Formula  Case  Functional  Remark  Result
α-Al2O3(0001) after fluorination, with 15.3 bridging F per nm²  recoil ejection of AlF3 from the surface, kick along the outward normal to the entire AlF3 group with the ligands it shares with neighbours, 3 Al–O and 3 F–Al surface bonds, Al 0.84 Å beneath the top atom, cell area 1.37 nm², 0 K  r²SCAN  not checked against measurements  neutral AlF3 removal energy at frozen geometry 9.10 eV
isolated Mn adatom at the A-type step (square microfacet) of Rh(111)  -  r2SCAN+rVV10  this method missed its lab check on metal adatoms; the slab's magnetism may be an artefact  adatom binding energy at the foot of the step, relative to the free atom (negative if bound) -4.685 eV